| crystal | space group | case | theory | remark | result |
|---|---|---|---|---|---|
| In5BiSe4 | Immm | - | PET-OMat-S (machine-learned potential) | without LO-TO splitting | ω_max(Γ) 138 cm^-1 |
| As8SeS5Te6 | Pm | - | r2SCAN+D3(BJ) | - | V/N 25.3 Å³/atom |
| FePtNi2 | P4/mmm, no. 123 | - | GGA-PBEsol | - | min. optical phonon freq. at Γ (imag. as negative) 139.4 cm^-1 |
| InPS | C2/m, no. 12 | - | optB88-vdW | - | formation energy from the elements -0.34 eV atom⁻¹ |
| Rh4Zn3Sn | I4/mmm, no. 139 | - | PET-MAD-S 1.6 (machine-learned potential) | without LO-TO splitting | ω_max(Γ) 225 cm^-1 |
| Eu2H3Cl | P-3m1, no. 164 | +2.4% biaxial strain in the (0001) plane, other dimensions held | HISS | - | total magnetic moment per atom 2.33 μB per atom |
| MoPt5Cu4 | P4/mmm, no. 123 | +2% biaxial strain in the (001) plane | SevenNet-0 (machine-learned potential) | - | energy relative to the unstrained structure 7.750 meV/atom; ⟨σ∥⟩ (tension positive) 4.035 GPa |
| FeV2S6 | C2/m, no. 12 | +2% uniaxial strain along [010] | r2SCAN+rVV10 | - | near-Fermi-level density of states (DOS, window half-width ≈ 0.2 eV) 0.323 states/eV per atom |
| CaBi2Ta2O9 | I4/mmm | - | GGA-PBEsol | - | median of the energy distribution of optical transitions 6.139 eV |
| Sr3MoO6 | P21/c | - | r²SCAN | - | calculated bandgap energy 2.69 eV |
| nickel orthotitanate | Fd-3m, no. 227 | - | r²SCAN | - | total magnetic moment per atom 0.57 μB per atom |
| ZnNi5 | Cmmm, no. 65 | - | r²SCAN | doubtful | formation energy from the elements -0.07 eV atom⁻¹ |
| AuSnBi | P-43m | - | r²SCAN | - | ρ_calc 10.70 g cm⁻³; average distance from each atom to its closest neighbor 2.916 Å; unit-cell edge length a 6.881 Å; average distance from the Au site to its 8 nearest neighbors 2.984 Å |
| ZrAgAl | P-62m, no. 189 | - | r²SCAN | - | formation energy from the elements -0.27 eV atom⁻¹ |
| Ge2N2O | Cmc21, no. 36 | +2.25% shear strain between [100] and [010] | MACE-MPA-0+D3(BJ) (machine-learned potential) | - | energy relative to the unstrained structure 0.725 meV/atom; stress in shear 0.755 GPa |
| Cr4CoGaS8 | F-43m, no. 216 | - | MACE-MPA-0 (machine-learned potential) | - | formation energy from the elements -0.63 eV atom⁻¹ |